First-principles data

intermetallic FeIr<sub>4</sub>In<sub>3</sub> in P4/mmm by WC -> density of states within about 0.2 eV of the Fermi level 0.450 states/eV per atom, spin polarisation near the Fermi level -23.83 %, largest spin moment on one atom 3.196 μB
chromium cobalt nickel boride (Cr<sub>4</sub>CoNiB<sub>4</sub>) in Pmmm, biaxially strained by +2% in the (100) plane by DFT (LDA) -> density of states within about 0.2 eV of the Fermi level 0.704 states/eV per atom
lanthanum lead titanium oxide (La<sub>2</sub>PbTiO<sub>6</sub>) in R3 by DFT (r2SCAN) -> volume 15.5 Å³ per atom
lithium iron nitride (Li<sub>4</sub>FeN<sub>2</sub>) in Immm by DFT (LDA) (remark: doubtful: this method may have relaxed the cell to another structure than the given one) -> density of states within about 0.2 eV of the Fermi level 0.358 states/eV per atom, largest spin moment on one atom 0.000 μB
corundum-type Mg<sub>4</sub>Ta<sub>2</sub>O<sub>9</sub> in P-3c1, biaxially strained by +3% in the (11-20) plane by SevenNet-0 (machine-learned potential) -> energy relative to the unstrained cell 15.38 meV/atom, mean in-plane stress, positive in tension 7.102 GPa
lithium copper chloride (Li<sub>2</sub>CuCl<sub>3</sub>) in I4/mmm by SCAN -> formation energy -1.53 eV per atom
Sr<sub>2</sub>OPo in P4/nmm by mBJ -> hole mass (harmonic mean over directions) 0.767 m_e
intermetallic V<sub>3</sub>In in P4/mmm, constrained to the Nb<sub>3</sub>In lattice by DFT (r2SCAN) -> density of states within about 0.2 eV of the Fermi level 1.277 states/eV per atom, mean Fermi velocity 1.802 10⁵ m/s
Be<sub>2</sub>Sn<sub>2</sub>P<sub>3</sub>Sb in C2 by PET-OMAD-S (machine-learned potential) -> formation energy -0.14 eV per atom
Ti<sub>2</sub>ZrSiGe<sub>5</sub> in C2 by DFT (r2SCAN) -> density 6.530 g/cm³, mean distance to the nearest neighbour 2.675 Å, lattice constant a 4.999 Å, lattice constant b 8.593 Å, lattice constant c 6.846 Å, β of the conventional cell 90.10 °
intermetallic TiCu<sub>2</sub>Al in Fm-3m by DFT-PBEsol -> formation energy -0.32 eV per atom
Hf<sub>3</sub>ZrS<sub>5</sub>Te<sub>3</sub> in P3m1, (0001) biaxial strain, ε<sub>∥</sub> = +2.4%, ε<sub>⊥</sub> = 0 by sX-LDA (remark: doubtful: the gap is so narrow that the bands may be crossed or inverted) -> calculated band gap 0.12 eV
CClF3 in Cmc21, at 2 GPa by N12 -> calculated smallest direct gap 6.952 eV
C<sub>6</sub>Cl<sub>2</sub>N<sub>4</sub>S<sub>2</sub> in P2<sub>1</sub>/c, at a pressure of 2 GPa by r²SCAN+D3(BJ) -> mean electron effective mass 1.47 electron masses
Sr<sub>2</sub>CoO<sub>2</sub>ClI in I4mm by DFT (LDA) -> net magnetic moment 0.34 μB per atom
POCl<sub>3</sub> in Pmn2<sub>1</sub> by HSE06+D3 -> volume 29.8 Å³ per atom
magnesium zirconium nitride (MgZr<sub>4</sub>N<sub>5</sub>) in Immm by hybrid DFT (HSE06) -> formation energy -1.71 eV per atom
Zr<sub>4</sub>Se<sub>3</sub>S in C2 by DFT (r2SCAN) -> shear modulus (Hill average) 82.58 GPa, Young's modulus (Hill average) 204.7 GPa, Poisson's ratio (Hill average) 0.240, longitudinal speed of sound in a polycrystal 5.992 km/s, transverse speed of sound in a polycrystal 3.506 km/s, elastic Debye temperature 429.4 K
oxide argyrodite Li<sub>6</sub>PO<sub>5</sub>Br by hybrid DFT (HSE06) -> calculated smallest direct gap 7.101 eV
tin platinum selenide (SnPt<sub>2</sub>Se<sub>6</sub>) in C2/m, uniaxial [010] strain of +0.5% by PET-MAD-S 1.6+D3(BJ) (machine-learned potential) -> volume 23.5 Å³ per atom
Cu<sub>4</sub>Sb<sub>4</sub>Se<sub>3</sub>STe<sub>4</sub> in Pm, biaxially strained by -3% in the (001) plane by r²SCAN+D3(BJ) -> hole mass (harmonic mean over directions) 0.400 m_e, energy relative to the unstrained cell 16.39 meV/atom, mean in-plane stress, positive in tension -3.553 GPa
Zr2In2C in R-3m by PET-OMAD-S (machine-learned potential) (remark: without LO-TO splitting) -> highest zone-center phonon frequency 586 cm⁻¹
barium indium phosphide (Ba<sub>2</sub>InP<sub>2</sub>) in Cmc2<sub>1</sub>, biaxially strained by +1% in the (001) plane by DFT (r2SCAN) -> energy relative to the unstrained cell 1.089 meV/atom, mean in-plane stress, positive in tension 0.578 GPa
CsO<sub>2</sub>Cl in Cmcm, biaxially strained by +1.5% in the (100) plane by hybrid DFT (HSE06) -> calculated smallest direct gap 4.492 eV, hole mass (harmonic mean over directions) 2.309 m_e, energy relative to the unstrained cell 0.313 meV/atom, mean in-plane stress, positive in tension 0.244 GPa